Computed values

| compound | case | theory | remark | greatest recoil energy of any of the slab's Mo atoms [eV] |
|---|---|---|---|---|
| clean (110) surface of molybdenum | one impact of a neutral 5 eV H atom, incident along the normal, on a line that passes 0.87 Å from Mo at the top and 0.84 Å from Mo 2.1 Å below the top, slab at 0 K | r²SCAN molecular dynamics | the total energy wasn't well conserved; one trajectory, not a mean; leaves out the loss to the electrons, which may be larger | 0.11 |